DFT results

compound & symmetry & theory & formation energy per atom [eV per atom] \\
\hline
In2Al3AsP4 & R3m, no. 160 & PBEsol & -0.38 \\